Calculated properties

PET-OMat-S (machine-learned potential) gives tetragonal ZrPdHg<sub>2</sub> in P4/mmm a polycrystalline shear modulus in the Voigt-Reuss-Hill approximation of 17.91 GPa, a Hill-averaged Young's modulus of 50.80 GPa, an elastic constant C<sub>11</sub> of 122.6 GPa, an elastic constant C<sub>12</sub> of 116.4 GPa, an elastic constant C<sub>13</sub> of 86.71 GPa and an elastic constant C<sub>33</sub> of 114.6 GPa.
evGW0@r2SCAN predicts that tetragonal ZrGeO<sub>4</sub> in P4/nbm (+2% isotropic strain within the (001) plane) has a calculated smallest valence-to-conduction band gap at the same k-point of 5.326 eV.
BEEF-vdW predicts that orthorhombic Hf<sub>3</sub>NbRu<sub>3</sub>Co in Amm2 has a magnetization M of 0.20 μB/atom.
HSE06 hybrid DFT gives MnNi5 in P-62m (-2.25% biaxial strain in the (0001) plane) (remark: doubtful) a ΔE vs. the undeformed cell of 12.75 meV atom⁻¹ and a mean biaxial stress (tension positive) of -7.803 GPa.
r2SCAN meta-GGA predicts that trigonal B<sub>6</sub>NP<sub>4</sub>As in P3m1 has an average electron effective mass of 0.29 m₀.
DFT (PBEsol) gives Pb2SnSiP4 in I-4 (remark: doubtful: the gap is so narrow that the bands may be inverted) an average electron effective mass of 0.20 m₀.
DFT-LDA gives orthorhombic Ni<sub>3</sub>AgCuGa<sub>3</sub> in Pmm2 (8 GPa) a density of states within about 0.2 eV of the Fermi energy of 0.464 states/eV per atom.
Tersoff (force field) gives triclinic SiO<sub>2</sub> in P1 (uniaxial [100] strain of +1%) a ΔE vs. the undeformed cell of 0.410 meV atom⁻¹ and an axial stress under uniaxial loading (tensile positive) of 0.728 GPa.
SG4 predicts that trigonal B<sub>4</sub>NP<sub>2</sub>As in P3m1 has a mean atomic volume of 10.6 Å^3/atom.
DFT (PBEsol) gives ScGaN2 in P-3m1 (on the lattice of InGaN2) a directional harmonic mean hole mass ⟨1/m<sub>h</sub>*⟩⁻¹ of 0.546 m₀ and a median optical transition energy of 4.680 eV.
r2SCAN+D3(BJ) predicts that C8H6S2 in P21/c (+3.6% shear strain between [001] and [010]) has a lowest optical-branch frequency at the BZ center (negative for an imaginary mode) of 35.46 cm⁻¹.
WC gives cubic AuGeSb in F-43m (uniaxial strain ∥ [110]: +3%, transverse dimensions constant) a density of states within about 0.2 eV of the Fermi energy of 0.295 states/eV per atom and a mean magnitude of the group velocity on the Fermi surface of 7.832 10⁵ m/s.
DFT (PBEsol) predicts that MgIn2SnAs4 in Aem2 has a heat of formation of -0.22 eV atom⁻¹.
HSE06 hybrid DFT predicts that cubic UTi<sub>2</sub> in Fd-3m has a density of states within about 0.2 eV of the Fermi energy of 1.172 states/eV per atom.
DFT (PBEsol) gives Cu2SnTe3 in Cmc21 (+2% biaxial strain in the (001) plane) a density of states within about 0.4 eV of the Fermi energy of 0.369 states/eV per atom, a ΔE vs. the undeformed cell of 6.058 meV atom⁻¹ and a mean biaxial stress (tension positive) of 1.827 GPa.
DFT (PBEsol) predicts that trigonal PdAg<sub>3</sub>Au<sub>3</sub>In<sub>5</sub> in P3m1 (with the lattice vectors of PdNi<sub>3</sub>Au<sub>3</sub>In<sub>5</sub>) has a density of states within about 0.4 eV of the Fermi energy of 0.357 states/eV per atom.
vdW-DF2 gives tetragonal Pd<sub>6</sub>NiAg in P4/mmm a density of states within about 0.2 eV of the Fermi energy of 1.446 states/eV per atom, a spin polarisation of the electronic states near the Fermi level of -38.65 % and a maximum atom-resolved spin moment of 0.733 Bohr magnetons.
vdW-DF-C09 gives tetragonal CaCdMo<sub>2</sub>O<sub>8</sub> in I-4 (remark: doubtful) a directional harmonic mean hole mass ⟨1/m<sub>h</sub>*⟩⁻¹ of 2.219 m₀.
DFT-LDA gives triclinic ScPS<sub>2</sub>Se<sub>2</sub> in P1 an average electron effective mass of 0.81 m₀.
GW (G0W0@r2SCAN) predicts that monoclinic AuCl<sub>3</sub> in P2<sub>1</sub>/c (shear strain of +1.5% between the [001] and [010] directions) has an onset energy of strong light absorption (abs. coeff. 10/μm) of 3.514 eV, a reflectivity at 589 nm of 13.88 %, a n at 589 nm of 2.188, an Im(ñ) at 589 nm of 0.000, a n at 193 nm of 1.554 and an Im(ñ) at 193 nm of 1.249.
SevenNet-l3i5 (machine-learned potential) predicts that hexagonal NbRh<sub>2</sub> in P6<sub>3</sub>/mmc (remark: without LO-TO splitting) has a highest-frequency Γ mode without LO–TO splitting of 362 cm⁻¹.
WC predicts that Pb4HgS3Se2 in I4/mmm (remark: doubtful: it includes the strain energy of another functional's geometry) has a heat of formation of -0.51 eV atom⁻¹.
PBEsol+SOC gives tetragonal MnAg<sub>3</sub> in I4/mmm (remark: not the ground state) a density of states within about 0.2 eV of the Fermi energy of 0.525 states/eV per atom, a maximum atom-resolved spin moment of 4.007 Bohr magnetons and a maximum absolute local orbital moment of 0.006 Bohr magnetons.
MACE-MPA-0 (machine-learned potential) gives triclinic ordered InSn<sub>0.5</sub>Ge<sub>0.5</sub>Te<sub>2</sub> in P1 a bulk modulus of 39 GPa.
HSE06+D3 predicts that monoclinic In<sub>5</sub>GaSe<sub>6</sub> in Cm has a calculated smallest valence-to-conduction band gap at the same k-point of 1.272 eV.
HISS gives V2CrTi in P4/mmm an elastic constant C<sub>44</sub> of -76.46 GPa.
PET-MAD-S 1.6 (machine-learned potential) predicts that monoclinic ordered Hf<sub>0.5</sub>Ti<sub>0.5</sub>SnS<sub>4</sub> in C2/m has a mean atomic volume of 22.7 Å^3/atom.
HSE12 predicts that tetragonal Hf<sub>2</sub>FeIn in P4/mmm (remark: without LO-TO splitting) has a highest-frequency Γ mode without LO–TO splitting of 224 cm⁻¹.
SevenNet-0 (machine-learned potential) predicts that trigonal LaLuO<sub>3</sub> in P3m1 has a lowest optical-branch frequency at the BZ center (negative for an imaginary mode) of 88.93 cm⁻¹.
DFT (PBEsol) gives cubic ZrOs<sub>2</sub>Sn in Fm-3m a lowest optical-branch frequency at the BZ center (negative for an imaginary mode) of 166.3 cm⁻¹.
r2SCAN meta-GGA predicts that hexagonal IrCu<sub>7</sub> in P-6m2 has a density of states within about 0.2 eV of the Fermi energy of 0.407 states/eV per atom.
DFT (PBEsol) gives rhombohedral ordered Mg<sub>0.5</sub>Hg<sub>0.5</sub>S<sub>0.75</sub>Te<sub>0.25</sub> in R3m a mean atomic volume of 26.4 Å^3/atom.